DFT results

r2SCAN+rVV10 predicts that a surface O atom (bonded to 2 Ta, and to Ti of the adsorbate; 2.6 Å below the adsorbate-free surface's top heavy atom) beside the adsorbed product of the step O-H* + Ti(OiPr)4 → O-Ti(OiPr)3* + iPrOH on OH-terminated amorphous Ta2O5 (4.7 OH nm⁻²) (areal coverage of 0.79 per square nanometer) (remark: one small patch, and a learned potential made the glass; the surface is metastable, as it has a lower form; the product may have lower forms) has an O-Ta bond length (min) of 1.82 Å, a maximum O–Ta bond length of 2.24 Å and a substrate–adsorbate bond distance d(O–Ti) of 2.23 Å.